Computed values

Calculations on K2Sm2NpSe6 (C2/m) with r²SCAN+rVV10 yield a mean atomic volume of 32 Å³ per atom. With r2SCAN, we obtain for HgO6Se2Tl2 (R-3m, #166) a formation enthalpy of -0.8 eV atom⁻¹. Calculations on CoGa2V (P4/mmm, #123) with r2SCAN yield a real part ε1 of the complex permittivity for 633 nm light of -0.36 and an imaginary part of the relative permittivity at 633 nm of 19. Calculations on ScNi6Cu6 (Immm) with r2SCAN yield an average Bader volume of Sc of 10.8 Å^3, an average Bader volume of Ni of 11.9 Å^3 and an average Bader volume of Cu of 12.1 Å^3.